Simulation summary

Q: What does PET-OMat-S (machine-learned potential) give for TaNbSi2C4 in P3m1?
A: The lowest zone-centre optic mode frequency (negative when imaginary) is 60.35 1/cm.

Task: estimate the HSE06 hybrid DFT result for MgAgInTe3 in Cm (on the lattice of MgAgGaTe3).
Answer: lowest zone-centre optic mode frequency (negative when imaginary) 24.42 1/cm

Task: estimate the r2SCAN meta-GGA result for trigonal Al2 Ga1 N6 Sc3 in P3m1.
Answer: lowest zone-centre optic mode frequency (negative when imaginary) 79.10 1/cm, ε_∞ (isotropic average) 5.600, orientationally averaged refractive index in the long-wavelength limit 2.366 and linear birefringence (e-ray index minus o-ray index) -0.026

Q: What does r2SCAN meta-GGA give for trigonal Cu2 La1 Mg1 Zn2 in P-3m1 (same cell size and shape as MgLaAu2Zn2)?
A: The lowest zone-centre optic mode frequency (negative when imaginary) is 71.60 1/cm.

Task: estimate the r2SCAN meta-GGA result for monoclinic ordered Al1.5Ga0.5O3 in Pc (uniaxially strained by -1% along [010]).
Answer: lowest zone-centre optic mode frequency (negative when imaginary) 173.5 1/cm, ε_∞ (isotropic average) 3.427 and orientationally averaged refractive index in the long-wavelength limit 1.851

Q: What does HSE06 hybrid DFT give for Ti3Sn in Pm-3m (+1% uniaxial strain along [111])?
A: The lowest zone-centre optic mode frequency (negative when imaginary) is 122.4 1/cm.

Task: estimate the PET-OMAD-S+D3(BJ) (machine-learned potential) result for tetragonal As2 In4 N1 P1 in I-4.
Answer: lowest zone-centre optic mode frequency (negative when imaginary) 55.09 1/cm

Task: estimate the HSE06 hybrid DFT result for orthorhombic Ca1 In4 La1 in Imm2.
Answer: lowest zone-centre optic mode frequency (negative when imaginary) 32.51 1/cm

Q: What does r2SCAN meta-GGA give for tetragonal Al2 B3 N5 in I-4m2 (under 4 GPa)?
A: The lowest zone-centre optic mode frequency (negative when imaginary) is 222.4 1/cm, the ε_∞ (isotropic average) is 4.493, the orientationally averaged refractive index in the long-wavelength limit is 2.120 and the linear birefringence (e-ray index minus o-ray index) is -0.016.

Task: estimate the MACE-MPA-0 (machine-learned potential) result for monoclinic Bi2 S3 Sb1 Sc6 in C2/m.
Answer: lowest zone-centre optic mode frequency (negative when imaginary) 66.62 1/cm

Task: estimate the r2SCAN meta-GGA result for Lu2O2Te in P-3m1 (+1% biaxial strain in the (10-10) plane).
Answer: lowest zone-centre optic mode frequency (negative when imaginary) 96.55 1/cm

Q: What does PET-OMat-S (machine-learned potential) give for orthorhombic Mo4 Pt3 Rh1 in Amm2?
A: The lowest zone-centre optic mode frequency (negative when imaginary) is 93.30 1/cm.

Task: estimate the r2SCAN meta-GGA result for triclinic As2 Cu3 O8 in P-1 (remark: not the ground state).
Answer: lowest zone-centre optic mode frequency (negative when imaginary) 90.96 1/cm

Q: What does HSE06 hybrid DFT give for cubic H1 N1 Ti1 in F-43m (same cell size and shape as ZrNH)?
A: The lowest zone-centre optic mode frequency (negative when imaginary) is -279.0 1/cm.

Q: What does HSE06 hybrid DFT give for NbTa2C2 in R-3m?
A: The lowest zone-centre optic mode frequency (negative when imaginary) is 111.5 1/cm.

Q: What does bond-order (force field) give for trigonal ordered Cd0.2Zn0.8Te in P3m1?
A: The lowest zone-centre optic mode frequency (negative when imaginary) is 17.34 1/cm.

Task: estimate the DFT (PBEsol) result for orthorhombic Ga1 La1 Zn1 in Imm2.
Answer: lowest zone-centre optic mode frequency (negative when imaginary) 65.22 1/cm, EPC constant λ 0.345 and 300 K electron mean free path 6.452 nm

Q: What does rev-vdW-DF2 give for tetragonal Au1 Ba2 in I4/mmm?
A: The lowest zone-centre optic mode frequency (negative when imaginary) is 54.13 1/cm.

Q: What does DFT (PBEsol) give for NaNbS2 in P-6m2?
A: The lowest zone-centre optic mode frequency (negative when imaginary) is 139.7 1/cm, the lattice thermal conductivity at room temperature, averaged over x, y and z is 14.73 W/(m K), the basal-plane (⊥ c) lattice thermal conductivity at room temperature is 19.69 W/(m K), the lattice contribution to the c-axis thermal conductivity at room temperature is 4.828 W/(m K) and the mean κ_lat of the monoisotopic crystal at room temperature is 14.80 W/(m K).

Task: estimate the MACE-MPA-0 (machine-learned potential) result for HfZrPb in P4/nmm.
Answer: lowest zone-centre optic mode frequency (negative when imaginary) 45.16 1/cm

Task: estimate the SevenNet-0 (machine-learned potential) result for rhombohedral C1 Ge1 V2 in R3m.
Answer: lowest zone-centre optic mode frequency (negative when imaginary) 114.1 1/cm

Q: What does PET-OMAD-S (machine-learned potential) give for TiMo2AlN4 in P3m1?
A: The lowest zone-centre optic mode frequency (negative when imaginary) is 77.41 1/cm.

Task: estimate the HSE06+D3(BJ) result for rhombohedral As1 Cd1 I1 Sr1 in R-3m.
Answer: lowest zone-centre optic mode frequency (negative when imaginary) 32.06 1/cm

Task: estimate the DFT (PBEsol) result for beta-NaFeO2-type magnesium silicon nitride (under biaxial strain of +1.6% in the (001) plane, other dimensions fixed).
Answer: lowest zone-centre optic mode frequency (negative when imaginary) 215.8 1/cm, ε_∞ (isotropic average) 4.472 and orientationally averaged refractive index in the long-wavelength limit 2.115